Formula, Symmetry, Functional, Remark, Result
hexagonal Ca₅V₃O₁₃, "P6₃/m, #176", r²SCAN, -, largest local moment 0.88 μ_B; net magnetization 0.00 T; energy gain of the FM state over the most stable alternative spin configuration -12 meV per magnetic atom
cubic Co₃Al₂Si₃O₁₂, "Ia-3d, #230", r2SCAN+U, -, largest local moment 2.68 μ_B; net magnetization 0.00 T; energy gain of the FM state over the most stable alternative spin configuration -1 meV per magnetic atom
Sr3Cu2O4Cl2, I4/mmm, r2SCANh, -, largest local moment 0.61 μ_B; net magnetization 0.00 T
orthorhombic La₃FeO₆, "Cmc2₁, #36", r2SCAN+U, -, largest local moment 3.74 μ_B; net magnetization 0.37 T; energy gain of the FM state over the most stable alternative spin configuration 1 meV per magnetic atom
tetragonal FePd₈, "I4/mmm, #139", r²SCAN, -, largest local moment 3.60 μ_B; net magnetization 0.56 T; absolute spin polarisation at the Fermi level 64 %; energy gain of the FM state over the most stable alternative spin configuration 108 meV per magnetic atom
hexagonal Ta₂V₂AuC₃, "P6₃/mmc, #194", r²SCAN, the magnetic order is undecided, largest local moment 0.55 μ_B; net magnetization 0.00 T; absolute spin polarisation at the Fermi level 0.00 %; energy gain of the FM state over the most stable alternative spin configuration -1 meV per magnetic atom
VFe3Si2, P-3m1, r²SCAN, -, largest local moment 1.40 μ_B; net magnetization 0.00 T; absolute spin polarisation at the Fermi level 0.00 %; energy gain of the FM state over the most stable alternative spin configuration -28 meV per magnetic atom
SnV3O8, P1, r2SCAN+U, -, largest local moment 0.85 μ_B; net magnetization 0.28 T; energy gain of the FM state over the most stable alternative spin configuration 5 meV per magnetic atom